Calculated properties

We ran r2SCAN on Zr3Ni2IrZn3 (No. 189) and found that its elastic shear modulus is 51.0 GPa, its elastic modulus (E) is 137 GPa, its Poisson's coefficient ν is 0.35, its calculated density is 9.05 g/cc, its K is 146 GPa and its AU is 0.73.

We ran r2SCAN on Hf2TiNiCu2Al3 (No. 38) and found that its elastic shear modulus is 81.1 GPa, its elastic modulus (E) is 205 GPa, its Poisson's coefficient ν is 0.26, its calculated density is 8.07 g/cc, its K is 145 GPa and its AU is 0.69.

We ran r2SCAN+U on Fe(SO4)F (C2/c) and found that its elastic shear modulus is 44.7 GPa, its elastic modulus (E) is 109 GPa, its Poisson's coefficient ν is 0.22, its calculated density is 3.42 g/cc, its K is 52.5 GPa and its AU is 1.9.

When BaAgCuS2 (No. 67) is calculated with r2SCAN, the elastic shear modulus is 16.9 GPa, the elastic modulus (E) is 46.1 GPa, the Poisson's coefficient ν is 0.36, the calculated density is 5.62 g/cc, the K is 53.5 GPa and the AU is 5.8.

When CdSbS2Cl (No. 62) is calculated with r2SCAN, the elastic shear modulus is 17.8 GPa, the elastic modulus (E) is 45.9 GPa, the Poisson's coefficient ν is 0.29, the calculated density is 4.63 g/cc, the K is 34.5 GPa and the AU is 0.50.

We ran r2SCAN on YScAu4Al2 (R-3m) and found that its elastic shear modulus is 28.9 GPa, its elastic modulus (E) is 79.5 GPa, its Poisson's coefficient ν is 0.38, its calculated density is 10.8 g/cc, its K is 98.0 GPa and its AU is 2.3.

When SrSn3O4 (No. 190) is calculated with r2SCAN, the elastic shear modulus is 23.0 GPa, the elastic modulus (E) is 58.8 GPa, the Poisson's coefficient ν is 0.28, the calculated density is 5.80 g/cc, the K is 42.2 GPa and the AU is 2.5.

When Ti3Fe2Co (No. 123) is calculated with r2SCAN, the elastic shear modulus is 85.2 GPa, the elastic modulus (E) is 211 GPa, the Poisson's coefficient ν is 0.24, the calculated density is 6.61 g/cc, the K is 134 GPa and the AU is 0.04.